DFT results

According to r²SCAN+U+rVV10, K6NiCl8 (Fm-3m, No. 225) has a ⟨μ_spin(Ni)⟩ including induced moments of 2 Bohr magnetons.
According to r²SCAN+U, BaMgCoF6 (C2/c, No. 15) has a ⟨μ_spin(Co)⟩ including induced moments of 3 Bohr magnetons.
According to r²SCAN+U, RbCoAsO4 (R-3, No. 148) has a ⟨μ_spin(Co)⟩ including induced moments of 3 Bohr magnetons.
At the r2SCAN level, Co2ZnAl (P4/mmm, No. 123) shows a ⟨μ_spin(Co)⟩ including induced moments of 0.89 Bohr magnetons.
At the r2SCAN level, AcRhSbO6 (P-31c, No. 163) shows a ⟨μ_spin(Rh)⟩ including induced moments of 1 Bohr magnetons.
According to r2SCAN, Mg2MnTe3 (Cc, No. 9) has a ⟨μ_spin(Mn)⟩ including induced moments of 4.94 Bohr magnetons.
At the r2SCAN level, titanium monotelluride (P63/mmc, No. 194) shows a ⟨μ_spin(Ti)⟩ including induced moments of 1.56 Bohr magnetons.
According to r²SCAN+rVV10, CuC10N4H4S4Cl2 (P-1, No. 2) has a ⟨μ_spin(Cu)⟩ including induced moments of 1 Bohr magnetons.
According to r²SCAN+U, Sr4CoHfO8 (Cmmm, No. 65) has a ⟨μ_spin(Co)⟩ including induced moments of 1 Bohr magnetons.
According to r2SCAN, Cr2Mn3Ga (P4/mmm, No. 123) has a ⟨μ_spin(Cr)⟩ including induced moments of 3.14 Bohr magnetons.
According to r²SCAN+U, EuH2P2O7 (C2/c, No. 15) has a ⟨μ_spin(Eu)⟩ including induced moments of 7 Bohr magnetons.
According to r2SCAN, SrPdIrO6 (P-31c) has a ⟨μ_spin(Ir)⟩ including induced moments of 3 Bohr magnetons.
At the r²SCAN+rVV10 level, C5H11GdO8 (P21/m, No. 11) shows a ⟨μ_spin(Gd)⟩ including induced moments of 7 Bohr magnetons.
According to r2SCAN, FrGdMnSe3 (Cmcm) has a ⟨μ_spin(Gd)⟩ including induced moments of 6.98 Bohr magnetons and a ⟨μ_spin(Mn)⟩ including induced moments of 4.87 Bohr magnetons.
According to r2SCAN, IrF4 (P212121) has a ⟨μ_spin(Ir)⟩ including induced moments of 1 Bohr magnetons.
According to r2SCAN, AcSnRuO6 (P-31c, No. 163) has a ⟨μ_spin(Ru)⟩ including induced moments of 3 Bohr magnetons.